Computed values

Au<sub>2</sub>SnSb (R-3m) by PET-OMAD-S (machine-learned potential) => C<sub>11</sub> 110.5 GPa, C<sub>12</sub> 69.65 GPa, C<sub>13</sub> 78.93 GPa, C<sub>33</sub> 80.25 GPa, C<sub>44</sub> 31.89 GPa
AgZn4 (I4/m) by SevenNet-0 (machine-learned potential) => C<sub>11</sub> 85.67 GPa, C<sub>12</sub> 72.58 GPa, C<sub>13</sub> 71.25 GPa, C<sub>33</sub> 88.64 GPa, C<sub>44</sub> -2.64 GPa
GeScGaTe<sub>4</sub> (I-4) by PET-MAD-S 1.6 (machine-learned potential) => C<sub>11</sub> 33.59 GPa, C<sub>12</sub> 19.07 GPa, C<sub>13</sub> 19.45 GPa, C<sub>33</sub> 26.49 GPa, C<sub>44</sub> 7.43 GPa, largest normal-mode wavenumber at the simulation cell's Brillouin-zone center 237.3 cm^-1
KInTe<sub>2</sub> (I-42d) by DFT-PBEsol (remark: doubtful: the cell is unstable against strain in DFT) => C<sub>11</sub> 40.96 GPa, C<sub>12</sub> 17.58 GPa, C<sub>13</sub> 12.20 GPa, C<sub>33</sub> 11.83 GPa, C<sub>44</sub> 5.73 GPa
BaZrO<sub>3</sub> (barium zirconium oxide) (I4/mcm) by DFT (r2SCAN) => C<sub>11</sub> 275.5 GPa, C<sub>12</sub> 93.83 GPa, C<sub>13</sub> 93.63 GPa, C<sub>33</sub> 318.1 GPa
SrNiO<sub>3</sub> (strontium nickelate) (P6<sub>3</sub>mc) by PET-OMAD-S+D3(BJ) (machine-learned potential) => C<sub>11</sub> 182.9 GPa, C<sub>12</sub> 59.40 GPa, C<sub>13</sub> 24.33 GPa, C<sub>33</sub> 207.3 GPa, C<sub>44</sub> -4.18 GPa
Ca2PdO4 (Fd-3m) by N12 (remark: doubtful: the cell is unstable against strain in DFT) => C<sub>11</sub> -402.1 GPa, C<sub>12</sub> 370.1 GPa, C<sub>44</sub> 28.82 GPa
SnZn<sub>3</sub>S<sub>4</sub> (P-43m) by DFT-PBEsol (remark: doubtful: the cell is unstable against strain in DFT) => C<sub>11</sub> 77.78 GPa, C<sub>12</sub> 55.68 GPa, C<sub>44</sub> -19.60 GPa
RbMnBr<sub>3</sub> (rubidium manganese tribromide) (P6<sub>3</sub>/mmc) by SevenNet-l3i5 (machine-learned potential) (remark: not the ground state) => C<sub>11</sub> 21.06 GPa, C<sub>12</sub> 9.27 GPa, C<sub>13</sub> 5.44 GPa, C<sub>33</sub> 31.81 GPa, C<sub>44</sub> -1.96 GPa
Hg<sub>2</sub>NbF<sub>6</sub> (P-31m) by SevenNet-0 (machine-learned potential) => C<sub>11</sub> 22.86 GPa, C<sub>12</sub> 15.09 GPa, C<sub>13</sub> 10.85 GPa, C<sub>33</sub> 63.72 GPa, C<sub>44</sub> 3.45 GPa
AgZnGa (P3m1) by PET-OMat-S (machine-learned potential) => C<sub>11</sub> 77.09 GPa, C<sub>12</sub> 86.61 GPa, C<sub>13</sub> 59.81 GPa, C<sub>33</sub> 109.3 GPa, C<sub>44</sub> 13.92 GPa
SrCu<sub>2</sub>Se<sub>2</sub> (P-3m1) by DFT-PBEsol (remark: doubtful: the cell is unstable against strain in DFT) => C<sub>11</sub> 119.1 GPa, C<sub>12</sub> 45.94 GPa, C<sub>13</sub> 42.15 GPa, C<sub>33</sub> 121.7 GPa, C<sub>44</sub> -31.01 GPa